Calculations on monoclinic KInWO4 [No. 12] with r²SCAN+rVV10 yield a net magnetic moment μ of 0.00 Bohr magnetons per atom. Calculations on hexagonal Al2B3O6N [No. 186] with HSE06 yield a calculated minimum direct band gap of 8.71 eV. With DD-r²SCANH with spin-orbit coupling, we obtain for orthorhombic strontium tetrafluoroberyllate [No. 33] a DD-r²SCANH direct–fundamental gap difference E_g,dir − E_g of 0.03 eV. Calculations on tetragonal CsK4Bi2I [No. 123] with PBE yield a volume of 52.3 Å³ per atom. Calculations on hexagonal Li2Ba3AgAs3 [No. 187] with r²SCAN+rVV10 yield a ΔH_f of -1.09 eV per atom. With GW (G₀W₀@r²SCAN), we obtain for tetragonal ordered Cs0.5Rb0.5N3 [No. 124] (start: r²SCAN) a calculated electronic band gap of 7.41 eV. With r²SCAN+rVV10, we obtain for monoclinic PbPtI6 [No. 15] a ΔH_f of -0.30 eV per atom. Calculations on TaWAl6 [P4/mmm] with LDA yield a ρ_calc of 7.35 g/cm³ and an electronic DOS g(E_F) of 0.44 per eV per atom.